DFT results

Formula & Space group & Case & Theory & Remark & Structural energy difference relative to the P21/c form [meV atom⁻¹] \\
\hline
TcO₂ & P4₂/mnm & - & MACE-MPA-0 (machine-learned potential) & - & 15.81 \\
tetragonal ZrO₂ & - & - & SevenNet-l3i5 (machine-learned potential) & - & 41.81 \\
cubic HfO2 & Fm-3m & - & DFT-PBEsol & - & 62.38 \\
AsS & C2/c & - & r2SCAN+rVV10 & doubtful: it includes the strain energy of another functional's geometry & 3.02 \\
orthorhombic ZnGeN₂ & - & - & DFT-r2SCAN & doubtful: it includes the strain energy of another functional's geometry & -80.36 \\
MgSiO₃ ilmenite & - & - & DFT-PBEsol & - & 51.85 \\
fluorite TiO₂ & - & - & WC & doubtful: it includes the strain energy of another functional's geometry & 222.9 \\
Se & R-3 & - & PET-OMat-S+D3(BJ) (machine-learned potential) & - & -34.27 \\
NaSb & P6₃/mmc & started as wurtzite & DFT-PBE & doubtful: it includes the strain energy of another functional's geometry & 637.6 \\
FeTaO₄ & C2/m & - & PET-OMat-S (machine-learned potential) & - & -28.76 \\
alpha-WO₃ & P4/ncc & - & DFT-PBEsol & - & 3.46 \\
orthorhombic RbH₂PO₄ & Fdd2 & - & MACE-MPA-0 (machine-learned potential) & - & -2.36 \\
ordered Hf₀.₅Zr₀.₅O₂ & I4₁/a & - & WC & doubtful: it includes the strain energy of another functional's geometry & -47.11 \\
CdI2-type ZrSe₂ & - & - & DFT (LDA) & doubtful: it includes the strain energy of another functional's geometry & -47.22 \\
SbNbO4 & Pnna & - & DFT (LDA) & doubtful: it includes the strain energy of another functional's geometry & -41.59 \\
TiVO₄ & I-4m2 & started as Imm2 & DFT-PBEsol & doubtful: it includes the strain energy of another functional's geometry & 10.30 \\
α-MoO₃ & - & - & PET-OMAD-S (machine-learned potential) & doubtful: it includes the strain energy of another functional's geometry & 43.12 \\